Task: estimate the DFT-PBE result for ordered Rb$_{0.75}$Li$_{0.25}$Pb in Cmcm.
Answer: volumetric mass density 5.53 g/cm³, energy above the lowest-energy combination of other phases -4 meV/atom and crystal binding energy relative to isolated atoms 2.21 eV per atom